compound  symmetry  method  result
monoclinic SiH2S  #14  r2SCAN+D4  net magnetic moment 0.00 μB per atom
monoclinic NaH2BS3O12  #5  G0W0 with the Bethe-Salpeter equation (from r2SCAN)  theoretical optical gap by G0W0 and the Bethe-Salpeter equation 8.64 eV; energy of the lowest direct exciton by G0W0 and the Bethe-Salpeter equation 8.64 eV; theoretical binding energy of the exciton that the optical gap counts 1.82 eV
monoclinic Na3MnAgBi2  #5  r2SCAN+rVV10  largest atomic moment 4.37 μB; magnetisation 0.00 T; lead of parallel spins over the best other order -60 meV per magnetic atom
orthorhombic VWPt2  #25  r²SCAN  volume 14.7 Å³ per atom
rhombohedral Li3CuS2  #160  HSE06  theoretical band gap 3.10 eV
orthorhombic Zr3TiAs2  #31  r²SCAN  formation energy -1.06 eV per atom
cubic Ti3CrFe4  #229  PBEsol  volume 12.0 Å³ per atom
rhombohedral EuB3O6  #146  r²SCAN  theoretical band gap 0.17 eV